First-principles data

At the r²SCAN+rVV10 level, the reaction Y-O + HF → Y-F + H-O of one molecule with one Y-O bond in a-Y2O3 (at one 2.25 Å bond picked as typical, with the attacked Y bonded to 6 O, and the leaving O to 4 Y at angles of 97°, 100° and 149° to the bond, before the molecule comes) (remark: a learned potential made the glass) shows a Bader charge of the attacked Y of 2.19 e and a Bader charge of the leaving O of -1.46 e.